Computed values

1. monoclinic CuNiPd2Sn4 in C2/m, #12, -2.4% [001] uniaxial strain: DFT-r2SCAN distance from Pd to its farthest first-shell neighbor 2.741 Å, ⟨ε⊥⟩ 0.980 %
2. RuPdNi2B2 in Fmm2, -2.4% biaxial strain in the (010) plane: DFT-r2SCAN distance from Pd to its farthest first-shell neighbor 2.797 Å, strain component in the direction normal to (010) 2.196 %
3. orthorhombic Hf2NPd in Cmcm, #63, +3% [100] uniaxial strain: DFT-r2SCAN distance from Pd to its farthest first-shell neighbor 3.374 Å, ⟨ε⊥⟩ -0.758 %
4. MnP-type PdSi, under an applied pressure of 3 GPa: DFT-r2SCAN distance from Pd to its farthest first-shell neighbor 2.890 Å, volumetric change -1.743 %
5. Pd3Au2Al in Cmmm: DFT-r2SCAN distance from Pd to its farthest first-shell neighbor 3.163 Å
6. monoclinic Au4Hf2Pd3 in C2/m, #12, +1.6% [010] uniaxial strain: DFT-r2SCAN distance from Pd to its farthest first-shell neighbor 2.973 Å, ⟨ε⊥⟩ -0.648 %
7. Cs2PdF3Br in Amm2, -2.25% biaxial strain in the (001) plane: DFT-HSE06 distance from Pd to its farthest first-shell neighbor 2.016 Å, strain component in the direction normal to (001) 2.656 %
8. orthorhombic Ge2Pd5Sr in Immm, #71: DFT-r2SCAN distance from Pd to its farthest first-shell neighbor 3.028 Å
9. orthorhombic Mn2Ni4PdPt in Pmmm, #47, biaxially strained by +2.25% in the (001) plane: DFT-r2SCAN distance from Pd to its farthest first-shell neighbor 2.664 Å, strain component in the direction normal to (001) -2.530 %
10. orthorhombic Ba2PdRhSn4 in Amm2, #38, biaxially strained by -1.5% in the (100) plane: DFT-r2SCAN distance from Pd to its farthest first-shell neighbor 2.793 Å, strain component in the direction normal to (100) 1.588 %
11. monoclinic Cu2Ga4Pd2Y3 in Cm, #8, biaxially strained by +3% in the (001) plane: DFT-r2SCAN distance from Pd to its farthest first-shell neighbor 3.192 Å, strain component in the direction normal to (001) -3.491 %
12. monoclinic Au2Pd6Re in C2/m, #12, biaxially strained by +1% in the (010) plane: DFT-r2SCAN distance from Pd to its farthest first-shell neighbor 2.969 Å, strain component in the direction normal to (010) -1.405 %
13. orthorhombic Fe4MnPd4Pt3 in Pmmm, #47: DFT-PBEsol (remark: not the ground state) distance from Pd to its farthest first-shell neighbor 2.767 Å
14. triclinic C6H12N2PdS4 in P-1, #2, under an applied pressure of 4.5 GPa: HSE06+D3 distance from Pd to its farthest first-shell neighbor 2.320 Å, volumetric change -19.09 %
15. orthorhombic GeNi3PdRu2Si2 in Ama2, #40: DFT-r2SCAN distance from Pd to its farthest first-shell neighbor 3.108 Å
16. monoclinic Ca2GaPd6 in C2/m, #12, -1% [100] uniaxial strain: DFT-r2SCAN distance from Pd to its farthest first-shell neighbor 3.194 Å, ⟨ε⊥⟩ 0.344 %
17. orthorhombic Cu3MnNiPd4 in Fmm2, #42, under an applied pressure of 6 GPa: DFT-PBEsol distance from Pd to its farthest first-shell neighbor 2.759 Å, volumetric change -2.986 %
18. orthorhombic CaO6Pd2Sr in Amm2, #38, -1.6% [010] uniaxial strain: DFT-r2SCAN distance from Pd to its farthest first-shell neighbor 2.043 Å, ⟨ε⊥⟩ 0.386 %
19. orthorhombic Co2NiPd6 in Fmmm, #69, biaxially strained by +1.5% in the (001) plane: DFT-r2SCAN distance from Pd to its farthest first-shell neighbor 2.869 Å, strain component in the direction normal to (001) -1.895 %
20. orthorhombic Nb5PdTaTi in Immm, #71, +2.4% [100] uniaxial strain: DFT-r2SCAN distance from Pd to its farthest first-shell neighbor 2.829 Å, ⟨ε⊥⟩ -0.915 %
21. orthorhombic PdSn4 in Ccce, #68, +3% [100] uniaxial strain: DFT-r2SCAN distance from Pd to its farthest first-shell neighbor 2.823 Å, ⟨ε⊥⟩ -0.957 %
22. monoclinic CoNi4Pd in C2/m, #12, -3% [100] uniaxial strain: DFT-PBEsol distance from Pd to its farthest first-shell neighbor 2.561 Å, ⟨ε⊥⟩ 1.198 %
23. triclinic Ag3Al4Mg2Pd in P1, #1, +2.4% [100] uniaxial strain: DFT-r2SCAN distance from Pd to its farthest first-shell neighbor 3.085 Å, ⟨ε⊥⟩ -0.800 %
24. monoclinic GaIn3PdSr in Cm, #8, -0.5% [010] uniaxial strain: DFT-r2SCAN distance from Pd to its farthest first-shell neighbor 2.825 Å
25. triclinic ordered PdSe0.875S0.125 in P1, #1, under an applied pressure of 1.5 GPa: DFT-r2SCAN distance from Pd to its farthest first-shell neighbor 2.479 Å, volumetric change -1.365 %
26. orthorhombic GaPd6Zr in Amm2, #38: DFT-r2SCAN distance from Pd to its farthest first-shell neighbor 2.925 Å
27. orthorhombic InNb2PdV2 in Cmm2, #35, -2.4% [010] uniaxial strain: DFT-r2SCAN distance from Pd to its farthest first-shell neighbor 3.391 Å, ⟨ε⊥⟩ 0.749 %
28. orthorhombic Ni4Pd5 in Immm, #71, +2% [100] uniaxial strain: DFT-r2SCAN distance from Pd to its farthest first-shell neighbor 2.775 Å, ⟨ε⊥⟩ -0.729 %
29. monoclinic BaPd2S4 in P2_1/m, #11, biaxially strained by +1.6% in the (001) plane: DFT-r2SCAN distance from Pd to its farthest first-shell neighbor 2.352 Å, strain component in the direction normal to (001) -1.854 %
30. MnP-type GePd in Pnma, #62, biaxially strained by -3.6% in the (001) plane: DFT-r2SCAN distance from Pd to its farthest first-shell neighbor 3.028 Å, strain component in the direction normal to (001) 4.385 %
31. orthorhombic Co3NiPd4 in Pmm2, #25, -1% [010] uniaxial strain: DFT-PBEsol distance from Pd to its farthest first-shell neighbor 2.706 Å, ⟨ε⊥⟩ 0.306 %
32. orthorhombic HfPdSi in Pnma, #62, biaxially strained by -3% in the (001) plane: DFT-r2SCAN distance from Pd to its farthest first-shell neighbor 3.099 Å, strain component in the direction normal to (001) 2.380 %